Calculated properties

At the DFT (PBEsol) level, MnVAsP in No. 156 shows a net spin moment of 0.40 μB/atom.
At the DFT (PBE) level, ZrO2 in No. 141 (keeping the TiO2 lattice) shows an electron band mass of 0.48 m₀.
According to DFT (LDA), MnCdTe2 in No. 160 (at a pressure of 2 GPa) (remark: not the ground state) has a net spin moment of 1.25 μB/atom.
At the DFT (PBEsol) level, TiCo2Mn in Fm-3m shows a ρ_calc of 7.713 g/cm3, a mean nearest-neighbor separation of 2.489 angstrom, an a-axis lattice constant of 5.749 angstrom and a ⟨d⟩ from the Mn site to its 8 NNs of 2.489 angstrom.